Simulation summary

According to transition-state theory on ωB97M-V//r²SCAN+rVV10, the reaction [C7H8N]* + HfCl4 → Cl* + [C7H8N]HfCl3 at a full inhibitor layer of p-toluidine (bound by toluidine + OH* → C7H8N* + H2O; 4.2 per nm²) on OH-terminated amorphous HfO2 (6.7 OH nm⁻²) (10 Pa gas pressure, 1.19 nm² cell) (remark: not checked against measurements; one patch of a glass that a learned potential made; with estimated vibrations) has an Arrhenius desorption energy E_des of the gaseous product, T = 250 °C of 0.95 eV and a decadic logarithm of the rate constant for release of the gaseous product from the surface in s⁻¹ at 250 °C of 10.9.
According to transition-state theory on rev-vdW-DF2//r²SCAN+rVV10, the reaction Hf(NMe2)4 → Hf(NMe2)3* + NMe2* (Hf(NMe2)4 = tetrakis(dimethylamido)hafnium) at a full inhibitor layer of CF3C2H4SH (bound by CF3C2H4SH → C3H4SF3* + ½ H2; 5.7 per nm²) on clean (0001) facet of Ru (10 Pa gas pressure, 1.57 nm² cell) (remark: not checked against measurements; a surface atom is drawn up, over an unknown barrier; from a constrained structure, not a true saddle; the final products' energy is unknown; the inhibitors move aside, over an unknown barrier; with estimated vibrations) has a log10 of the net rate per site in s⁻¹ at 150 °C, ignoring competing reactions of -90.8, a log10 of the net rate per site in s⁻¹ at 250 °C, ignoring competing reactions of -74.8 and a log10 of the net rate per site in s⁻¹ at 350 °C, ignoring competing reactions of -63.8.
At the optB88-vdW//r²SCAN+rVV10 level, the reaction MoO2Cl2 → MoO2Cl* + Cl* at a full inhibitor layer of aniline (bound by aniline → C6H6N* + ½ H2; 3.5 per nm²), less one molecule per cell, on (2×1) oxygen-covered W(110) surface (½ ML in threefold sites) (A = 1.70 nm² per cell) (remark: not checked against measurements) shows a reaction energy from the separated reactants to the adsorbed products of -1.94 eV.
According to transition-state theory on optB88-vdW//r²SCAN+rVV10, tris(dimethylamino)silane adsorbed on a full inhibitor layer of butanethiol (bound by BuSH → C4H9S* + ½ H2; 6.1 per nm²) on bare Cu(111) (1.48 nm² cell, gas at 10 Pa) (remark: not checked against measurements; with estimated vibrations) has a base-10 logarithm of the equilibrium fractional coverage of the intact adsorbate at 250 °C, without reactions of -9.0.
According to r²SCAN+rVV10, the reaction C8H10N* + H2 → PhNMe2 + H* at a full inhibitor layer of N,N-dimethylaniline (bound by PhNMe2 → C8H10N* + ½ H2; 2.2 per nm²) on bare TiN(100) surface (A = 1.78 nm² per cell) (remark: this method missed its lab check on layers' densities and losses) has a transition-state energy relative to the adsorbed state of 0.68 eV, an apparent barrier (transition state vs. separated reactants) of 0.60 eV, a reaction energy from the separated reactants to the adsorbed products of -0.28 eV, a ΔE, separated reactants → separated products of 1.27 eV and a reaction energy for desorption of the gaseous product of 1.56 eV.
At the rev-vdW-DF2//r²SCAN+rVV10 level, H2 adsorbed on a full inhibitor layer of (dimethylamino)dimethyl(octyl)silane (bound by SiMe2(nOct)(NMe2) + H* → SiC10H23* + C2H7N; 2.8 per nm²) on OH-terminated amorphous SiO2 (4.1 OH nm⁻²) (A = 1.45 nm² per cell) (remark: r2SCAN+rVV10 missed its lab check on layers' densities and losses; one patch of a glass that a learned potential made; the reference surface relaxed to a lower form; the slab has a lower form) shows a molecular ΔE_ads (negative for binding) of -0.01 eV.
According to r²SCAN+rVV10, the reaction AlCl3 → AlCl2* + Cl* at a full inhibitor layer of butanethiol (bound by BuSH → C4H9S* + ½ H2; 5.9 per nm²) on clean (110) facet of Mo (A = 1.54 nm² per cell) (remark: not checked against measurements; other bonds change too; the inhibitors move aside, over an unknown barrier) has a reaction energy from the separated reactants to the adsorbed products of -0.62 eV.
At the transition-state theory on r²SCAN+rVV10 level, the reaction Ru(C6H6)(chd·H)* + H2 → RuH(C6H6)* + chd·H2 on a-Al2O3 at 7.2 OH nm⁻² with surface-bound O-Ru(C6H6)(chd·H)* from the Ru(C6H6)(chd) + O-H* step that moves H onto chd (10 Pa gas pressure, 1.11 nm² cell) (remark: not checked against measurements; a higher saddle may lie on the way; a lower path may exist; one patch of a glass that a learned potential made; the slab has a lower form) shows a log10 of the pre-exponential factor for the reaction from the adsorbed state in s⁻¹ at 250 °C of 10.9 and a log10 of the rate constant from the adsorbed state in s⁻¹ at 250 °C of 4.4.
At the transition-state theory on rev-vdW-DF2//r²SCAN+rVV10 level, the reaction [C8H18O3P]* + Mo(CO)6 → [C8H18O3P]Mo(CO)5* + CO at a full inhibitor layer of octylphosphonic acid (bound by OctPO3H2 + NH2* → PC8H18O3* + NH3; 4.3 per nm²), less one molecule per cell, on a-Si3N4 surface bearing 4.3 NH2 groups and 4.3 NH groups per nm² (10 Pa gas pressure, 1.16 nm² cell) (remark: not checked against measurements; its edge-sharing tetrahedra may be unusually reactive; one patch of a glass that a learned potential made; the reference layer relaxed to a lower form; the slab has a lower form; with estimated vibrations) shows a log10 of the net rate per site in s⁻¹ at 150 °C, ignoring competing reactions of -20.9, a log10 of the net rate per site in s⁻¹ at 250 °C, ignoring competing reactions of -17.0 and a log10 of the net rate per site in s⁻¹ at 350 °C, ignoring competing reactions of -14.3.
According to transition-state theory on rev-vdW-DF2//r²SCAN+rVV10 (no better than guessing on published processes), the initial uptake of methoxo(methyl)bis(methylcyclopentadienyl)hafnium with no inhibitor on bare Cu(111) versus α-cristobalite SiO2(101) with 4.9 single silanols per nm² (precursor supplied at 10 Pa) (remark: this method missed its lab check on sticking probabilities; first steps on ideal surfaces, not a film's selectivity; the limits are for a further step that takes 1 s or no time; this approach missed its lab check on selectivity; uptake on Cu(111) may be too high) has a lower limit of log10 of the uptake rate on Cu(111) over that on hydroxylated cristobalite (150 °C) of -10.2, a lower limit of log10 of the uptake rate on Cu(111) over that on hydroxylated cristobalite (250 °C) of -8.0, a lower limit of log10 of the uptake rate on Cu(111) over that on hydroxylated cristobalite (350 °C) of -6.5, a upper limit of log10 of the uptake rate on Cu(111) over that on hydroxylated cristobalite (150 °C) of -1.9, a upper limit of log10 of the uptake rate on Cu(111) over that on hydroxylated cristobalite (250 °C) of -1.3 and a upper limit of log10 of the uptake rate on Cu(111) over that on hydroxylated cristobalite (350 °C) of -0.8.
At the rev-vdW-DF2//r²SCAN+rVV10 level, the reaction HfCl4 → HfCl3* + Cl* at a full inhibitor layer of (dimethylamino)trimethylsilane (bound by SiMe3(NMe2) + H* → SiC3H9* + C2H7N; 2.8 per nm²) on wurtzite-phase ZnO(0001) hydroxylated to a coverage of 5.6 bridge-bonded OH per nm² (A = 1.44 nm² per cell) (remark: not checked against measurements; the polar slab has an unscreened field) shows an apparent barrier (transition state vs. separated reactants) of 0.98 eV and a transition-state energy relative to the adsorbed state of 1.27 eV.
According to r²SCAN+rVV10, H2 adsorbed on a full inhibitor layer of acetylacetone (enol) (bound by Hacac → C5H7O2* + ½ H2; 2.7 per nm²) on clean (0001) facet of Co (A = 1.47 nm² per cell) has a change in the cell's dipole moment on adsorption (positive if its positive end points outward) of -0.01 e Å, an adsorption-induced work function change of 0.01 eV, a ΔE_ZPE of adsorption of 0.06 eV and an adsorption entropy from harmonic vibrational frequencies at 250 °C and 1 bar of -80 J/(mol K).
At the transition-state theory on HSE06-D3(BJ)//r²SCAN+rVV10 level, the reaction MoO2Br* + H2 → MoHO2* + HBr on hydroxylated monoclinic ZrO2(-111) (4.5 bridging OH per nm²) bearing the product of O-H* + MoO2Br2 → O-MoO2Br* + HBr (10 Pa gas pressure, 1.33 nm² cell) (remark: not checked against measurements; the reference surface relaxed to a lower form) shows a log k_b (base 10, backward reaction, s⁻¹) at 250 °C of 11.3, an Arrhenius desorption energy E_des of the gaseous product, T = 250 °C of 0.29 eV, a decadic logarithm of the rate constant for release of the gaseous product from the surface in s⁻¹ at 250 °C of 12.6 and a log10 of the reaction probability at 250 °C of -16.4.